Calculated properties

amorphous HfO2 with 6.7 F per nm², reaction Hf* + 4 F* + 3 HI(g) → Hf vacancy + HfFI3(g) + 3 HF(g) at a top Hf atom (originally bonded to 5 F and 1 O), 1.19 nm² cell | HSE06-D3(BJ)//r2SCAN+rVV10 (remark: r2SCAN+rVV10 missed its lab check on which materials etch; one patch of a glass that a learned potential made; the surface is metastable, as it has a lower form) | overall reaction energy, normalised to the number of atoms removed: 4.63 eV
C₂H₃F + F channel of gas-phase CHF₂CH₂ dissociation, parent molecule: 2,2-difluoroethyl radical | B2GP-PLYP-D3(BJ)//ωB97X-D3(BJ) (remark: not checked against measurements) | BDE(0 K): 2.25 eV
gaseous MnOCl, name: chlorooxomanganese | ωB97M-V//ωB97X-D3(BJ) (remark: spin-contaminated) | oxygen 2p content of the orbital vacated by vertical electron removal: 79 % | manganese 3d content of the orbital vacated by vertical electron removal: 13 % | chlorine 3p content of the orbital vacated by vertical electron removal: 6 % | rms radius of the orbital vacated by ionization without geometry relaxation: 1.4 Å
reaction MoCp(CO)2(NO)* → MoCp(CO)(NO)* + CO* on Mo(110) | harmonic transition-state theory on RPBE//rev-vdW-DF2 (remark: it probably has a faster way to split) | log10(k_f/s⁻¹) at 200 °C: 7.0 | log10(k_f/s⁻¹) at 300 °C: 8.1 | log10(k_f/s⁻¹) at 400 °C: 8.9 | log10 of the reverse rate constant in s⁻¹ at 300 °C, per site at unit coverages: 5.1 | log10 of the fraction of gas-phase collisions with the surface that lead to reaction at 300 °C: 0.0
gas-phase reaction Rh(C5Me5)(chd) + NH3 → Rh(NH2)(chd) + C5Me5H, chd: 1,3-cyclohexadiene | CCSD(T)//PBE0-D3(BJ) (remark: not checked against measurements) | reaction enthalpy at 298 K: 217.6 kJ/mol
the gas-phase dissociative electron attachment e⁻ + PtCl(CO)2 → Pt(CO)2 + Cl⁻ | ωB97M-V//ωB97X-D3(BJ) (remark: not checked against measurements) | 0 K thermochemical limit for the reaction: -1.45 eV
NiSi₂ (nickel disilicide) in Fm-3m, no. 225, isolated [100] wire in vacuum, 1.21 nm in diameter,, 48 atoms per repeat, as Ni16Si32 | PBEsol on rescaled r2SCAN geometries | g(E_F), electronic density of states per atom at the Fermi level: 0.391 states/(eV atom)
bare (0001) face of alpha-phase Al₂O₃, ligand transfer O* + BBr3 → O-BBr2* + Br*, which hands Br to a top Al atom (originally bonded to 3 O), 1.37 nm² cell | HSE06-D3(BJ)//r2SCAN+rVV10 (remark: not checked against measurements) | activation energy from the adsorbed state: 0.15 eV | E_TS − E_separated reactants: -0.89 eV | reverse barrier: 2.59 eV | highest overall barrier between any state and a later state on the energy profile: 0.15 eV
amorphous Si3N4 with 4.3 F and 4.3 NH per nm², butanethiol adsorbed, 1.16 nm² cell | rev-vdW-DF2//r2SCAN+rVV10 (remark: not checked against measurements; one patch of a glass that a learned potential made; the slab has a lower form) | molecular ΔE_ads (negative for binding): -0.65 eV
wurtzite aluminium nitride in P6₃mc, no. 186, N self-interstitial, charge +2, spin 1/2, about C1 symmetry, nucleus: N with 4 Al at 1.82 to 1.91 Å, 2.84 Å from the atom with the most spin | HSE06 hybrid DFT (remark: the sign means little, as η is near 1) | quadrupolar coupling constant C_Q for nitrogen-14: 0.35 MHz | quadrupole asymmetry parameter: 0.94
amorphous indium gallium zinc oxide with an atomic ratio of In:Ga:Zn = 1:1:2, O atom (bonded to 1 In, 1 Ga and 2 Zn; 2.93 Å from the defect) at an O vacancy (charge 0; the missing O was bonded to 1 In, 1 Ga and 2 Zn; nearest metals Zn at 1.8 Å, Ga at 2.1 Å, In at 2.5 Å, Zn at 2.6 Å and Zn at 2.9 Å) | HSE06 on r2SCAN geometries (remark: such values missed their lab check; a learned potential made the glass) | C_Q (e²qQ/h) of ¹⁷O: -3.62 MHz
reaction Si(CH3)3(OC(CF3)(CHC(CF3)(O)))* → hfac* + Si(CH3)3* on Cu(111), hfac: hexafluoroacetylacetonate | r2SCAN+rVV10//rev-vdW-DF2 (remark: the same calculation in rev-vdW-DF2 missed its lab check) | E_a from the adsorbed reactant: 1.54 eV | saddle-point energy with respect to the gaseous reactant: -0.01 eV